| Crystal | Space group | System | Functional | Remark | Result |
|---|---|---|---|---|---|
| low quartz (silica) | - | Ga–H complex (Ga_{Si}–Hᵢ), charge -1, spin 1/2, about C1 symmetry, nucleus: O with 1 Si at 1.59 Å, 1 H at 1.66 Å and 1 Ga at 1.93 Å, 1.93 Å from the atom with the most spin | DD-PBE0 on HSE06 geometries | this charge is never the stable one | a_iso(¹⁷O) -75.5 MHz; oxygen-17 anisotropic hyperfine constant b, defined by A∥ = a + 2b -12.6 MHz; net spin within the atom's Voronoi cell 0.080 electrons |
| monoclinic hafnium oxide | P2₁/c, No. 14 | W incorporated on the Hf sublattice (W_{Hf}), charge +1, spin 1/2, about C1 symmetry, nucleus: O with 1 W at 2.05 Å and 3 Hf at 2.18 to 2.29 Å, 2.05 Å from the atom with the most spin | DD-PBE0 on HSE06 geometries | - | a_iso(¹⁷O) 0.69 MHz; oxygen-17 anisotropic hyperfine constant b, defined by A∥ = a + 2b -3.62 MHz; eQV_zz/h at the ¹⁷O nucleus -2.36 MHz; net spin within the atom's Voronoi cell 0.025 electrons |